DFT results

r2SCAN predicts that the Zr vacancy defect on the CrB-type ZrAl(001) surface terminated by both Al and Zr atoms (bulk-terminated surface) (remark: not checked against measurements; its lowest form is Al vacancy plus Al on Zr's site; may include the magnetism of the slab's underside; uses lower magnetic states in which it wasn't relaxed; this ideal face wouldn't be stable in equilibrium) has an effective formation energy at 300 °C relative to the stoichiometric bulk crystal of 0.74 eV. HSE06 on r²SCAN geometries gives Al on Si's site at the C core of the basal 30° Shockley partial in silicon carbide (P6₃mc, No. 186) (4H polytype, Burgers vector 1/3⟨1-100⟩, line along ⟨11-20⟩, glide plane (0001), core structure: glide set, with its core atoms paired along the line, one defect per 12.3 Å of line) (remark: the same calculation in r2SCAN missed its lab check in Si) a defect–dislocation binding energy at E_F = E_V + 0.46 eV, positive for attraction of 0.52 eV and a defect–dislocation binding energy at E_F = E_V + 2.39 eV, positive for attraction of 0.38 eV. PBEsol gives the band of the bend of GeH bonded to Ge and two Si (2 modes per cell) at the reacting site after the step SiH2Cl2(g) → SiHCl2* + H* (at two bonded surface atoms (bare Ge and bare Ge)) on otherwise H-saturated Si(110) surface (1.3 nm² supercell) (remark: the product may have lower forms) a mean harmonic wavenumber weighted by IR intensity of 549 cm⁻¹. r²SCAN+rVV10 gives wurtzite-structure GaN with 8.33% of its cation sites occupied by B ((0001)-oriented film at +3% biaxial strain, single Ga₄₄B₄N₄₈ special quasirandom structure) a (Z*_11 + Z*_22)/2 of Ga, mean, with axis 3 along c of 2.67 e, a mean Z*_33 of Ga (3 ∥ c) of 2.79 e, a (Z*_11 + Z*_22)/2 of B, mean, with axis 3 along c of 2.44 e, a mean Z*_33 of B (3 ∥ c) of 2.36 e, a (Z*_11 + Z*_22)/2 of N, mean, with axis 3 along c of -2.65 e and a mean Z*_33 of N (3 ∥ c) of -2.75 e. r²SCAN-D4//PBE0-D3(BJ) gives the gas-phase reaction CoCl2(thf) → CoCl2 + THF (thf: tetrahydrofuran) (remark: this method missed its lab check) an enthalpy of bond dissociation at 298 K of 87.9 kJ mol⁻¹. ωB97X-D3(BJ) predicts that gaseous NiMe2⁻ (doublet, anion of: dimethylnickel) has a r(Ni-C) (center to ligand) of 1.989 Å and a θ(C–Ni–C) of 180 deg. rev-vdW-DF2 predicts that Te_i (within the layer) in free-standing single-layer GaTe (remark: the same atoms are lower as another defect; such values missed their lab check) has an ε(+/0) − E_v of -0.20 eV, an E_c − ε(+/0) of 1.65 eV, a defect level ε(+1/0) with respect to the vacuum level of -5.69 eV, an ε(0/2-) − E_v of 1.81 eV, an E_c − ε(0/2-) of -0.36 eV and a defect level ε(0/-2) with respect to the vacuum level of -3.69 eV. ωB97M-V//ωB97X-D3(BJ) gives the NiCl(OH₂) + Cl⁺ + 2e⁻ channel in the electron ionization of gas-phase NiCl₂(OH₂) (remark: not checked against measurements; the double hybrid and the other functionals disagree) a thermodynamic threshold (T = 0 K) of 16.36 eV. r²SCAN on r²SCAN+rVV10 geometries gives the reaction Si-H + H2S → Si-SH + H2 of one molecule with one Si-H bond in non-crystalline SiCN hydrogenated to 39 at.% H (cell formula Si₃₆N₂₂C₂₈H₅₄) (at a representative 1.5 Å Si–H bond, with the attacked Si coordinated by 1 H, 1 N and 2 C, and the leaving H by 1 Si) (remark: not checked against measurements; the glass is a bond-switching model) an energy of the pre-reaction complex relative to the gas-phase molecule and the bare glass of -0.18 eV. B2GP-PLYP-D3(BJ)//ωB97X-D3(BJ) predicts that the gas-phase dissociative ionization e⁻ + Sn(SiMe3)Cl3 → Sn(SiMe3)Cl2⁺ + Cl + 2 e⁻ (remark: not checked against measurements) has a thermodynamic threshold (T = 0 K) of 10.62 eV. r²SCAN+rVV10 predicts that the reaction MoCl5 → MoCl4* + Cl* at a full inhibitor layer of methanesulfonic acid (bound by MeSO3H + OH* → CH3SO3* + H2O; 3.6 per nm²) on a-Al₂O₃ (7.2 OH/nm²) (1.11 nm² surface unit cell) (remark: one patch of a glass that a learned potential made; the slab has a lower form) has a q_B(reacting Al, TS) from Bader charge analysis of 2.59 e, a q_B(reacting O, TS) from Bader charge analysis of -1.30 e, a q_B(reacting Mo, TS) from Bader charge analysis of 2.17 e and a q_B(reacting Cl, TS) from Bader charge analysis of -0.77 e. HSE06 (relaxed in HSE06) gives amorphous indium zinc oxide (1:3 In:Zn) with one O replaced by N (O site originally coordinated by three Zn at 1.97, 1.99 and 2.06 Å and one In at 2.22 Å) (remark: a learned potential made the glass; not checked against measurements, and a related check on crystals missed; one site in one model) an energy change on filling the oxygen vacancy from ½N₂ (charge 0 before and -1 after, Fermi level at the conduction band edge, negative if favourable) of 0.02 eV and an energy change on filling the oxygen vacancy from ½N₂ (charge +2 before and -1 after, Fermi level at the conduction band edge, negative if favourable) of 0.44 eV. PBEsol on rescaled r²SCAN geometries gives a free-standing 1.24 nm diameter [0001] nanowire of osmium (P6₃/mmc, No. 194) (37 atoms per unit cell) (remark: this method missed its lab check on elements' work functions) a workfunction ϕ of 5.08 eV. r2SCAN gives wurtzite AlN with Y on 8.33% of the cation sites, with the dopants confined to every second basal plane (stress-free, Al44Y4N48 cell) a piezoelectrically stiffened longitudinal sound velocity along the c axis of 10.25 km s⁻¹. r²SCAN-D4//ωB97X-D3(BJ) predicts that the YO + Cl⁺ + 2e⁻ channel in the electron ionization of gas-phase YOCl (remark: not checked against measurements) has a thermodynamic threshold (T = 0 K) of 17.78 eV. ωB97M-V/C-PCM//B3LYP-D4 predicts that aqueous Si–N bond cleavage in Si(OH)₃-NH₂ (Si3N4 cluster model) by H2O with the assistance of H₃PO₄ (with 3 extra explicit water molecules and 1 M etchant, via an associative route) (remark: this method missed its lab check; ωB97M-V's Si-N barriers are far below those from measured etch rates) has a Δ‡G at 25 °C (greatest increase from the reactants or any preceding local minimum, counting those off the path) of 53.8 kJ mol⁻¹ and a log10 of the Eyring rate constant per bond (s⁻¹) at 25 °C and 1 M etchant of 3.4.